First-principles data

Li3AlGa2S6 [C2, no. 5], two-dimensional (2D) nanosheet, 3-layer stack / r²SCAN+D3(BJ)-ATM / ionization energy 7.1 eV
chalcopyrite silver indium sulfide(110) surface, 8.4 Å thin film / r²SCAN / ionization energy 6.1 eV